## zincblende Si0.5Ge0.5, Ag_Si defect, chemically ordered alloy, total spin moment of 1 μ_B in the 0 charge state and 2 μ_B in the -1 charge state
HSE06 results
remark: the spin is unsure; such values missed their lab check
emission linewidth at 0 K for electron capture by the 0 charge state: 0.04 eV
PL band width W(0 K) for hole capture by the -1 state: 0.07 eV

## ZnS (zinc sulfide) (P63mc), (0001) face, structure: wurtzite, slab: 18.8 Å, cut: stepped, surface cell: 7.62 × 7.62 Å, cell angle: 60°, site: Zn on one of the two faces, depth below the outermost atom: 1.45 Å
r2SCAN results
remark: may depend on the slab's thickness
net Bader charge: 1.01 e
minimum Zn-S distance: 2.363 Å

## aqueous conversion of [TiO(C3H3O4)(H2O)3]⁺ (distorted octahedral, singlet, ligand bound by 2 carboxyl O, protonated at carboxyl O) to [Ti(C3H3O4)(OH)2(H2O)3]⁺ (octahedral, singlet, ligand bound by 1 carboxyl O, protonated at carboxyl O), balanced by liquid water; ligand, in any protonation state: malonate
r2SCAN-D4/SMD//B3LYP-D4 with no outer waters results
remark: not checked against measurements
standard Gibbs free energy change at 25 °C: -9.6 kJ mol⁻¹

## clean Rh(111) surface, Si atom (in C2H6Si; bonded to 2 C, and to 3 Rh of the surface) of the adsorbed product of the step SiMe3* → SiMe2* + Me* (earlier: SiMe3(NMe2) dissociates at its bond to NMe2), at a coverage of 1.01/nm²
r2SCAN ΔSCF on r2SCAN+rVV10 geometries results
remark: its lab check passed, but had no case like this; the product may have lower forms
EB(Si 2p3/2) (EF = 0, calibrated to one experimental line): 99.10 eV

## o-hafnium oxide (Pca21), N_O defect, 4-coordinate O site, mean O–Hf bond length 2.18 Å, spin-only moments 1 μB (charge 0) and 0 μB (charge -1), charge 0 in a higher-lying local minimum
DD-r2SCAN results
mass-weighted displacement ΔQ between charge states 0 and -1: 3.33 amu^½ Å
max. atomic displacement, 0/-1: 0.13 Å

## hafnon (hafnium silicate), (Si_Hf–P_Si) defect complex, charge 0, spin 1/2, about C1 symmetry, nucleus: P with 4 O at 1.50 to 1.57 Å, part of the defect, 3.39 Å from the atom with the most spin
HSE06 results
N↑ − N↓ in the atom's Voronoi cell: 0.002 electrons
Np↑ − Np↓ in the atom's PAW sphere: 0.001 electrons
d contribution to the site's PAW-sphere spin magnetisation: 0.001 electrons

## zincblende gallium antimonide (F-43m), (H_i–V_Sb) defect complex, charge +2, C3v symmetry, local vibrational mode: the 2nd highest of 2, a bend or wag of H across its bond to Ga, 2-fold degenerate
HSE06 at r2SCAN's lattice results
harmonic mode frequency ω (64-site supercell, Brillouin zone sampled at one point): 491 1/cm

## As vacancy near the heterointerface of In0.5Ga0.5P grown pseudomorphically on GaAs(001), 4.9 Å from the interface 1 plane, in GaAs, coordinated to 4 Ga
HISS results
remark: one site in one model; the same calculation in HSE06 missed its lab check
(+3/+1) charge transition level above the VBM of GaAs: 0.15 eV
(+1/-1) charge transition level above the VBM of GaAs: 0.98 eV

## TiSi2 (titanium disilicide) (Fddd), C54 phase with b < a < c, strained uniaxially along the (010) normal, no lateral cell relaxation
RPBE results
remark: past the first instability in r2SCAN
true tensile stress σ at ε = 18%: 26.2 GPa
true tensile stress σ at ε = 21%: 26.3 GPa
true tensile stress σ at ε = 24%: 25.8 GPa

## gaseous Ta(NH2)2, name: diamidotantalum
binary-encounter-Bethe (BEB) theory on G0W0 levels//ωB97X-D3(BJ) results
remark: not checked against measurements
peak electron-impact total ionization cross section (TICS): 12.9 Å²
electron energy at the peak of the ionisation cross section: 62 eV

## gaseous 4-MeC6H4NH2, name: 4-methylaniline
G0W0@ωB97X-D3(BJ)//ωB97X-D3(BJ) results
remark: not checked against measurements
EB of occupied level 16 (numbered from the HOMO, degenerate levels grouped): 21.7 eV
EB of occupied level 17 (numbered from the HOMO, degenerate levels grouped): 23.3 eV
EB of occupied level 18 (numbered from the HOMO, degenerate levels grouped): 23.8 eV
EB of occupied level 19 (numbered from the HOMO, degenerate levels grouped): 26.0 eV
EB of occupied level 20 (numbered from the HOMO, degenerate levels grouped): 28.4 eV

## amorphous oxide with a metal composition of In:Ga:Zn = 1:4:1, Ga atom (with a share of the trapped electrons; neighbours O at 1.90, 1.95 and 1.97 Å; nearest metal Ga at 2.46 Å; 1.67 Å from the defect) at an O vacancy (charge 0; the missing O was bonded to 3 Ga; nearest metals Ga at 1.4 Å, Ga at 1.7 Å, Ga at 2.0 Å, Ga at 3.3 Å and Ga at 3.7 Å)
r2SCAN results
remark: such values missed their lab check; a learned potential made the glass; includes a lasting rearrangement of the glass
⁷¹Ga quadrupolar coupling constant C_Q: -26.8 MHz
EFG asymmetry parameter η: 0.87

## dissociation step *Ru(CH3)F4 → *RuF4 + *CH3 on the (110) facet of RuAl terminated by both Al and Ru
rev-vdW-DF2 results
remark: this method missed its lab check; the barrier may be far too high, as the top wasn't joined to the reactant; no saddle, as the path falls straight to the products
barrier along the proposed path, relative to the adsorbed reactant: 0.42 eV

## monoclinic ZrO2 (P21/c), C on O's site next to Ti on Zr's site, charge -1, spin 1/2, on the O site with 4 Zr at a mean 2.21 Å, about C1 symmetry, nucleus: Zr with 6 O at 2.04 to 2.30 Å and 1 C at 2.35 Å, 2.35 Å from the atom with the most spin
HSE06 results
remark: not checked against measurements; this charge is never the stable one
e²qQ/h (⁹¹Zr): -22.6 MHz
EFG asymmetry parameter η: 0.52

## CH2CHC/Ni2Al3(10-11) (Al-terminated)
r2SCAN+rVV10//rev-vdW-DF2 results
remark: the same calculation in rev-vdW-DF2 missed its lab check
ΔE_form (ref. CH4(g) and H2(g)): 2.95 eV

## a free-standing (001) film of 6 cation layers cut from monoclinic (P21/c) ZrO2, 2×1 cell, bare, doped with 1 Ge for Zr per 54 Å² cell, dopants in the outermost cation layer
one-shot HSE06 on r2SCAN+rVV10 orbitals and geometries results
remark: the same calculation in r2SCAN+rVV10 missed its lab check; the doped film is only metastable with the dopants in the middle
segregation energy per Ge atom from the film center, negative if favored: -1.322 eV per Ge

## polar orthorhombic (Pca21) Hf0.5Zr0.5O2 with Al on 6.25% of the cation sites and H on 3.12% of the anion sites, stress-free, one quasi-random Hf15Zr15Al2O62H2 cell, single domain, axis 1 the long one and 3 along the polarization as counted from fluorite
PBEsol results
remark: not checked against measurements
d33: -2.4 pm/V
d31: -2.8 pm/V
d32: -2.2 pm/V
d15: -3.7 pm/V
d24: 9.7 pm/V
effective d33,f of a film clamped by its substrate, along c: -3.99 pm/V

## PbZrO3 (Pbam), Ru on Zr's site
r2SCAN results
remark: the spin is unsure
unpaired electron count at charge -2: 0.0
on-site magnetic moment of Ru in the +3 charge state, integrated over the PAW sphere: 0.76 μ_B
on-site magnetic moment of Ru in the +2 charge state, integrated over the PAW sphere: 1.43 μ_B
on-site magnetic moment of Ru in the +1 charge state, integrated over the PAW sphere: 2.02 μ_B
on-site magnetic moment of Ru in the 0 charge state, integrated over the PAW sphere: 1.50 μ_B
on-site magnetic moment of Ru in the -1 charge state, integrated over the PAW sphere: 0.84 μ_B

## rocksalt magnesium oxide, Na_Mg defect, charge 0, spin 1/2, about Cs symmetry, nucleus: O with 5 Mg at 2.02 to 2.12 Å and 1 Na at 2.21 Å, 3.09 Å from the atom with the most spin
HSE06 results
remark: HSE06, which gave the structure, may spread the hole too far; its structure isn't quite that of the measured centre
oxygen-17 hyperfine interaction tensor eigenvalue closest to zero: 5.21 MHz
¹⁷O principal hyperfine coupling constant (middle by magnitude): 5.28 MHz
¹⁷O principal hyperfine coupling constant (largest in magnitude): -20.2 MHz
core contribution to the ¹⁷O Fermi contact term: 7.10 MHz

## amorphous oxide with a metal composition of In:Ga:Zn = 1:2:1, H on metal at an O vacancy holding one H (charge +1)
HSE06 on r2SCAN geometries results
remark: such values missed their lab check, which had only other elements; a learned potential made the glass; some sites include a lasting rearrangement of the glass
arithmetic mean of the ²H C_Q magnitudes at 24 sites: 0.070 MHz
minimum magnitude of the ²H quadrupolar coupling constant C_Q over 24 sites: 0.042 MHz
magnitude of the ²H NQCC C_Q, highest of 24 sites: 0.092 MHz
variability (1 SD) in the magnitude of the ²H QCC (C_Q) across 24 sites: 0.013 MHz
average absolute quadrupolar coupling constant C_Q of H-2, 8 sites bonded to 1 Ga: 0.074 MHz
average absolute quadrupolar coupling constant C_Q of H-2, 3 sites bonded to 1 Ga and 1 Zn: 0.077 MHz

## In2O3 (amorphous), O atom (bonded to 4 In; 2.97 Å from the defect) at interstitial H (charge -1; as a hydroxyl; nearest metals In at 2.3 Å, In at 2.7 Å, In at 2.7 Å, In at 2.8 Å and In at 3.1 Å)
r2SCAN results
remark: not checked against measurements; a learned potential made the glass; it may ionize in a larger cell; metals trap two of the electrons, and in HSE06 such forms are almost never as stable as charge +1; includes a lasting rearrangement of the glass; without the cell's charged background, about 0.2 eV higher per unit of positive charge; with the core hole its sign may differ
initial-state O 1s core-level binding energy shift relative to the O average in the defect-free film: 0.33 eV
O 1s BE shift (initial state only, same atom, defective minus pristine): -0.11 eV

## magnesium aluminate spinel (Fd-3m), Fe_i defect
r2SCAN results
remark: this charge state isn't settled
Q_Bader(Fe), q = +4: 1.78 e

## beta-gallium oxide (C2/m), Se_O defect, charge +3, spin 1/2, on the O site with 3 Ga at a mean 1.91 Å, about C1 symmetry, nucleus: Ga with 4 O at 1.81 to 1.89 Å, 3.1 Å from the atom with the most spin
HSE06 results
remark: this charge is never the stable one; the isotropic part lacks core polarization
⁶⁹Ga principal hyperfine coupling constant (smallest in magnitude): -21.5 MHz
⁶⁹Ga principal hyperfine coupling constant (second largest in magnitude): -22.5 MHz
gallium-69 hyperfine parameter along the principal axis of strongest coupling: -23.0 MHz

## Ge(100)-(2×1), with one SH and one H on each dimer, and every SH on the same side of the row, etch step (*Ge)2(*GeH)Ge(SH) + HBr(g) → (*Ge)2(*GeH)GeBr + H2S(g) (HBr replacing SH), at the Ge that starts bonded to S at 2.27, Ge at 2.45, Ge at 2.46 and Ge at 2.51 Å, whose 2.27 Å bond breaks, 1.28 nm² cell
r2SCAN+rVV10 results
equilibrium length of the product's new Ge-Br bond: 2.37 Å